Relaxed structures from a DFT study of the aqueous oxidation of the Ge-Si bond of Ge(SiH3)2(OH)-SiH3 (a cluster model of SiGe) by H2O2; 3 further explicit waters, multistep oxidation

They can include metastable forms and fragments. Learned potentials proposed many of the starting structures.

The reactants' complex (1 Ge, 18 H, 6 O and 3 Si atoms, singlet), relaxed in B3LYP-D4 in a continuum of water:
28
pbc="F F F"
O -0.104 0.257 0.114
Ge 1.071 0.032 -1.307
Si 1.589 2.24 -2.096
Si -0.261 -1.263 -2.821
Si 2.951 -1.157 -0.397
O -0.648 -1.857 1.705
O -0.867 -1.098 2.913
O -2.75 0.722 -0.097
O 0.719 1.172 2.546
O -3.305 -0.146 2.425
H 0.29 0.747 0.877
H 2.249 3.019 -1.016
H 0.338 2.93 -2.5
H 2.502 2.151 -3.264
H -0.754 -2.479 -2.125
H 0.565 -1.663 -3.988
H -1.421 -0.464 -3.291
H 2.521 -2.497 0.076
H 3.998 -1.315 -1.437
H 3.509 -0.393 0.749
H -0.429 -1.146 1.04
H -1.808 -0.769 2.797
H -1.763 0.619 -0.077
H -2.905 1.667 -0.246
H 1.652 0.973 2.72
H 0.227 0.371 2.84
H -3.186 0.189 1.498
H -3.979 -0.84 2.36

The products' complex (1 Ge, 18 H, 6 O and 3 Si atoms, singlet), relaxed in B3LYP-D4 in a continuum of water:
28
pbc="F F F"
O 0.08 -0.488 -1.657
Ge 1.374 -0.279 -0.398
Si 2.728 1.515 -1.258
Si 2.23 -2.404 0.324
Si 0.288 1.783 1.822
O -3.492 0.713 0.348
O 0.451 0.321 1.078
O -1.867 -1.281 1.359
O -1.504 -2.601 -0.993
O -1.734 1.562 -1.579
H -1.055 0.843 -1.632
H 3.631 0.953 -2.291
H 1.841 2.541 -1.857
H 3.523 2.101 -0.152
H 2.761 -3.149 -0.843
H 1.127 -3.164 0.962
H 3.315 -2.159 1.306
H -1.131 1.969 2.207
H 0.701 2.874 0.901
H 1.134 1.839 3.04
H -3.604 1.422 0.999
H -1.014 -0.798 1.362
H -2.512 -0.597 1.055
H -0.471 -1.299 -1.491
H -1.027 -3.431 -0.845
H -1.669 -2.228 -0.087
H -2.868 1.083 -0.328
H -1.235 2.361 -1.353

An intermediate (1 Ge, 18 H, 6 O and 3 Si atoms, singlet), relaxed in B3LYP-D4 in a continuum of water:
28
pbc="F F F"
O -0.151 -1.137 1.036
Ge -1.726 0.007 0.326
Si -3.092 -1.96 -0.146
Si -2.593 0.413 2.569
Si -0.055 1.695 -1.437
O 0.98 2.676 -2.45
O 2.343 2.17 -2.359
O 1.854 0.312 1.964
O 3.089 0.086 -0.514
O 1.383 -2.068 -0.905
H 0.352 -1.56 0.274
H -2.602 -2.702 -1.346
H -4.488 -1.534 -0.459
H -3.181 -2.963 0.957
H -1.74 1.377 3.326
H -2.731 -0.793 3.439
H -3.946 1.038 2.475
H -1.292 2.447 -1.727
H 0.554 1.868 -0.106
H 0.096 0.354 -2.036
H 1.6 1.236 2.117
H 0.546 -0.556 1.472
H 2.365 0.326 1.12
H 2.045 -1.338 -0.867
H 4.048 -0.051 -0.558
H 2.898 0.818 -1.139
H 0.955 -1.972 -1.77
H 2.49 1.811 -3.254

An intermediate (1 Ge, 18 H, 6 O and 3 Si atoms, singlet), relaxed in B3LYP-D4 in a continuum of water:
28
pbc="F F F"
O -0.692 0.856 -0.973
Ge 0.965 0.917 -0.024
Si 2.081 2.869 -0.883
Si 2.134 -1.052 -0.757
Si 0.518 1.044 2.338
O -1.361 0.834 2.089
O -1.985 1.864 1.272
O -0.719 -3.385 -1.876
O -2.466 -1.45 1.459
O -2.025 -1.296 -1.018
H -1.481 -2.087 -1.34
H 1.215 4.066 -0.723
H 3.338 3.082 -0.119
H 2.421 2.725 -2.324
H 2.016 -1.202 -2.232
H 1.585 -2.276 -0.116
H 3.574 -0.943 -0.405
H 2.068 1.065 2.519
H 0.317 -0.178 3.184
H 0.306 2.414 2.893
H -0.103 -3.725 -1.207
H -1.715 1.603 0.36
H -0.16 -3.182 -2.644
H -0.663 1.273 -1.849
H -3.406 -1.403 1.691
H -2.062 -0.569 1.748
H -2.251 -1.425 -0.007
H -1.446 -0.438 -1.059

An intermediate (1 Ge, 18 H, 6 O and 3 Si atoms, singlet), relaxed in B3LYP-D4 in a continuum of water:
28
pbc="F F F"
O -2.499 1.839 -0.014
Ge -0.83 1.025 0.261
Si -1.114 -0.337 2.223
Si 0.522 2.941 0.741
Si -0.366 -0.364 -1.667
O 2.435 -1.205 -0.814
O 1.4 -0.151 -0.704
O 1.495 -3.111 0.56
O 2.763 -1.741 -3.27
O -3.563 2.91 2.267
H -3.111 1.226 -0.452
H -1.556 0.465 3.397
H -2.137 -1.389 1.975
H 0.168 -1.01 2.568
H -0.181 3.874 1.662
H 0.853 3.68 -0.506
H 1.789 2.505 1.384
H -0.231 -1.84 -1.493
H 0.263 0.171 -2.906
H -1.823 -0.341 -2.158
H 2.537 -1.453 -1.82
H 2.054 -2.015 -0.279
H 1.355 -2.79 1.467
H 0.604 -3.322 0.232
H 3.477 -2.389 -3.389
H 1.986 -2.139 -3.698
H -3.102 2.455 2.987
H -3.189 2.51 1.443

An intermediate (1 Ge, 18 H, 6 O and 3 Si atoms, singlet), relaxed in B3LYP-D4 in a continuum of water:
28
pbc="F F F"
O -1.211 -0.576 -0.019
Ge -0.764 1.43 0.464
Si -1.876 1.222 2.639
Si -2.797 2.228 -0.653
Si 2.185 -1.454 1.965
O 0.952 -1.932 0.901
O 1.526 -2.83 -0.087
O -0.983 -0.881 -2.621
O 2.317 1.216 -1.062
O 1.692 -1.167 -2.154
H -1.166 -0.049 -3.085
H -2.056 2.577 3.243
H -3.225 0.579 2.621
H -1.064 0.441 3.62
H -2.668 2.212 -2.142
H -3.04 3.654 -0.278
H -4.057 1.485 -0.346
H 2.746 -2.652 2.627
H 1.465 -0.578 2.912
H 3.235 -0.729 1.218
H -1.185 -0.695 -1.02
H 1.603 -2.231 -0.891
H 3.012 1.115 -0.391
H 0.002 -0.969 -2.616
H -0.467 -1.131 0.323
H 1.501 1.415 -0.544
H 2.337 -1.408 -2.837
H 1.987 -0.288 -1.789
